DFT results

Compound & Symmetry & Functional & Remark & Result \\
\hline
Ho$_{4}$AlS$_{2}$ & Cmcm, orthorhombic & r2SCAN+rVV10 & 4f moments left out & magnetic moment 0.0 μB/atom \\
CoRu$_{3}$ & P-6m2, hexagonal & r2SCAN meta-GGA & - & volume 13 Å³/atom \\